Calculated properties

Task: estimate the r2SCAN+rVV10 result for Pm-3m ZrIr3(110) on Fd-3m La2Zr2O7(110).
Answer: smallest cross-interface atomic separation 2.05 angstrom and interface dipole 0.81 eV

Q: What does r2SCAN+rVV10 give for P-4m2 AlInP2(112) [zincblende (110)] on Pnma LaAsTe(001)?
A: The interface separation energy is 0.72 J/m2, the smallest cross-interface atomic separation is 2.80 angstrom and the interface dipole is 0.62 eV.

Q: What does r2SCAN give for YPt$_{2}$/AlN(0001)?
A: The interfacial energy is 1.67 J/m2.

Q: What does HSE06+SOC give for the In$_{x}$Al$_{1-x}$As (x = 0.3125)/In$_{x}$Al$_{1-x}$P (x = 0.6875) interface (substrate: In$_{0.3125}$Ga$_{0.6875}$As(001))?
A: The CBM of In$_{0.6875}$Al$_{0.3125}$P relative to In$_{0.3125}$Al$_{0.6875}$As is -0.103 eV, the VBM of In$_{0.3125}$Al$_{0.6875}$As relative to In$_{0.6875}$Al$_{0.3125}$P is 0.253 eV, the calculated bandgap of In$_{0.3125}$Al$_{0.6875}$As is 1.888 eV and the calculated bandgap of In$_{0.6875}$Al$_{0.3125}$P is 2.039 eV.